r2SCAN+rVV10 run on CoPtNi2Si5 (space group P3m1), (11-20) surface, 7.5 Å film finished: vacuum work function = 4.9 eV